Task: estimate the r²SCAN result for Mg2NiSc [I4/mmm].
Answer: shear modulus 26.7 GPa, Young's modulus 69.6 GPa, Poisson ratio 0.30, density 3.36 g/cm³, hydrostatic bulk modulus 53.9 GPa and universal anisotropy index 4.5

Task: estimate the r²SCAN result for InTaTi2 [P4/mmm].
Answer: shear modulus 60.4 GPa, Young's modulus 155 GPa, Poisson ratio 0.28, density 8.84 g/cm³, hydrostatic bulk modulus 118 GPa and universal anisotropy index 1.1